Computed values

At the r²SCAN level, intermetallic Sr2Ag3Au [Cm] shows a width of hyperbolic range of 0.00 eV and a mean interband ε2 from 800 to 2500 nm of 24.

According to r²SCAN, intermetallic LaYPd4Al2 [P-6m2] has a width of hyperbolic range of 0.00 eV and a mean interband ε2 from 800 to 2500 nm of 31.

According to r²SCAN, lanthanum zinc germanide (La2Zn7Ge) [P-4m2] has a width of hyperbolic range of 0.00 eV and a mean interband ε2 from 800 to 2500 nm of 35.

According to r²SCAN, intermetallic MgAgIn [P-6m2] has a width of hyperbolic range of 0.00 eV and a mean interband ε2 from 800 to 2500 nm of 30.

At the r²SCAN level, intermetallic Ca3LaZn4 [P4/mmm] shows a width of hyperbolic range of 0.00 eV and a mean interband ε2 from 800 to 2500 nm of 37.

At the r²SCAN level, intermetallic Ba2Mg6Zn [C2/m] shows a width of hyperbolic range of 0.00 eV and a mean interband ε2 from 800 to 2500 nm of 46.

According to r²SCAN, CaAgSn3 [Cmmm] has a width of hyperbolic range of 0.00 eV and a mean interband ε2 from 800 to 2500 nm of 37.

According to r²SCAN, magnesium rhodium palladium boride (Mg2Rh5PdB2) [P4/mbm] has a width of hyperbolic range of 0.00 eV and a mean interband ε2 from 800 to 2500 nm of 36.

At the r2SCAN+rVV10 level, Sr2NiRhGe2 [Ibam] shows a width of hyperbolic range of 0.00 eV and a mean interband ε2 from 800 to 2500 nm of 25.

According to r²SCAN, intermetallic La2Pt4AgGa3 [P-4m2] has a width of hyperbolic range of 0.00 eV and a mean interband ε2 from 800 to 2500 nm of 43.

At the r²SCAN level, intermetallic BaInSn [P-6m2] shows a width of hyperbolic range of 0.16 eV and a mean interband ε2 from 800 to 2500 nm of 12.

According to r²SCAN, intermetallic Sr2Cu2In [Immm] has a width of hyperbolic range of 0.00 eV and a mean interband ε2 from 800 to 2500 nm of 43.

According to r²SCAN, intermetallic Sr2Au3In4Sn [P-4m2] has a width of hyperbolic range of 0.00 eV and a mean interband ε2 from 800 to 2500 nm of 36.

At the r²SCAN level, intermetallic Ag4ZnGa [Pmm2] shows a width of hyperbolic range of 0.00 eV and a mean interband ε2 from 800 to 2500 nm of 35.

According to r²SCAN, intermetallic YPd3Cu2 [P6/mmm] has a width of hyperbolic range of 0.00 eV and a mean interband ε2 from 800 to 2500 nm of 37.

According to r²SCAN, intermetallic NiAgBi2 [P-3m1] has a width of hyperbolic range of 0.00 eV and a mean interband ε2 from 800 to 2500 nm of 45.

According to r²SCAN, ScZr3Al2 [Pnma] has a width of hyperbolic range of 0.00 eV and a mean interband ε2 from 800 to 2500 nm of 43.

According to r²SCAN, Sc5NS4 [I4/m] has a width of hyperbolic range of 0.00 eV and a mean interband ε2 from 800 to 2500 nm of 17.

According to r²SCAN, intermetallic Ca3Au2Sn4 [C2/m] has a width of hyperbolic range of 0.00 eV and a mean interband ε2 from 800 to 2500 nm of 27.

According to r²SCAN, CaPtAg [Imma] has a width of hyperbolic range of 0.00 eV and a mean interband ε2 from 800 to 2500 nm of 37.

According to r²SCAN, SrCaPdAu [Amm2] has a width of hyperbolic range of 0.00 eV and a mean interband ε2 from 800 to 2500 nm of 18.

According to r²SCAN, intermetallic BaPdIn2 [Cmcm] has a width of hyperbolic range of 0.00 eV and a mean interband ε2 from 800 to 2500 nm of 32.

According to r²SCAN, nickel rhodium antimonide (Ni2RhSb) [P4/mmm] has a width of hyperbolic range of 0.00 eV and a mean interband ε2 from 800 to 2500 nm of 46.

According to r²SCAN, intermetallic Sr2Pd5Ag5 [Pmmm] has a width of hyperbolic range of 0.00 eV and a mean interband ε2 from 800 to 2500 nm of 21.

According to r²SCAN, intermetallic Hf4Al3 [P6/mmm] has a width of hyperbolic range of 0.00 eV and a mean interband ε2 from 800 to 2500 nm of 44.

At the r²SCAN level, intermetallic V4Mo5Cr [P4/mmm] shows a width of hyperbolic range of 0.00 eV and a mean interband ε2 from 800 to 2500 nm of 38.

According to r²SCAN, intermetallic Nb4WRh [P2/m] has a width of hyperbolic range of 0.00 eV and a mean interband ε2 from 800 to 2500 nm of 72.

According to r²SCAN, Mg2NiAg [P4/mmm] has a width of hyperbolic range of 0.00 eV and a mean interband ε2 from 800 to 2500 nm of 25.

At the r²SCAN level, intermetallic Ca2Pd4Bi3 [Cmce] shows a width of hyperbolic range of 0.00 eV and a mean interband ε2 from 800 to 2500 nm of 37.

According to r²SCAN, SrNi2Si2N [I4/mmm] has a width of hyperbolic range of 0.00 eV and a mean interband ε2 from 800 to 2500 nm of 26.

At the r²SCAN level, zirconium molybdenum silicide (Zr2Mo3Si4) [P21/c] shows a width of hyperbolic range of 0.00 eV and a mean interband ε2 from 800 to 2500 nm of 43.

At the r²SCAN level, intermetallic SrPdAgSn2 [I-4m2] shows a width of hyperbolic range of 0.00 eV and a mean interband ε2 from 800 to 2500 nm of 14.